Simulation summary

## Mn₅Fe₅Si₆ (manganese iron silicide) in Amm2
r2SCAN + SOC results
magnetic anisotropy energy density: 0.091 MJ/m³
magnetocrystalline anisotropy energy: 0.011 meV per magnetic atom
μ₀H_K: 0.16 T
upper limit of the energy product: 161 kJ/m³

## Fe2CoGaC in C2/m
r2SCAN + SOC results
magnetic anisotropy energy density: 0.83 MJ/m³
magnetocrystalline anisotropy energy: 0.095 meV per magnetic atom

## AgV(SO₄)₂ in R3̄
r2SCAN + SOC results
magnetic anisotropy energy density: -0.13 MJ/m³
magnetocrystalline anisotropy energy: -0.11 meV per magnetic atom

## MnCoRuAl in F-43m
r2SCAN + SOC results
magnetic anisotropy energy density: 0.95 MJ/m³
magnetocrystalline anisotropy energy: 0.15 meV per magnetic atom

## intermetallic VCrAl in I4mm
r2SCAN + SOC results
magnetic anisotropy energy density: 0.073 MJ/m³
magnetocrystalline anisotropy energy: 0.0095 meV per magnetic atom

## 1T-VSeS
r2SCAN + SOC results
magnetic anisotropy energy density: -1.12 MJ/m³
magnetocrystalline anisotropy energy: -0.40 meV per magnetic atom

## intermetallic V₅Fe₆Al in Immm
r2SCAN + SOC results
magnetic anisotropy energy density: 0.029 MJ/m³
magnetocrystalline anisotropy energy: 0.0025 meV per magnetic atom

## GeV₄Se₈ in I4̄m2
r2SCAN + SOC results
magnetic anisotropy energy density: 0.062 MJ/m³
magnetocrystalline anisotropy energy: 0.027 meV per magnetic atom
μ₀H_K: 0.48 T
κ (magnetic hardness): 0.87
upper limit of the energy product: 20 kJ/m³